Calculated properties

Ta3B2 in P4/mbm, +1% uniaxial strain along [100] | DFT-r2SCAN | atomic volume: 12.7 A^3/atom